Simulation summary

DFT (r2SCAN) run on TiTaAl4 (Cmcm), Sc atom occupying a Ti lattice site (Sc_{Ti}), 1 in 6 finished: lattice constant a = 3.917 Å, lattice constant b = 12.21 Å, lattice constant c = 7.999 Å, mean distance from the doped site to its 12 nearest neighbours = 2.864 Å, change in volume per atom = 1.007 %